First-principles data

amorphous SiO2 with 4.1 OH per nm², etch step (*O)3SiF + HF(g) + H2O(g) → (*O)2SiF2 + *OH + H2O(g) (HF breaking the Si-O back bond, with H2O as the proton's relay), at a site where one Si atom starts bonded to F at 1.58, O at 1.60, O at 1.61, O at 1.63 Å, 1.45 nm² cell by RPBE//r2SCAN+rVV10 (remark: not checked against measurements; one patch of a glass that a learned potential made; one site of one small amorphous model; the reference surface relaxed to a lower form; the surface is metastable, as it has a lower form) → co-adsorption energy of both molecules before reaction (negative if bound) -0.43 eV, reaction energy (from the separated reactants to the separated products) -1.24 eV, reaction energy (from the separated reactants to the adsorbed products, before desorption) -1.49 eV, desorption energy of the gaseous product 0.25 eV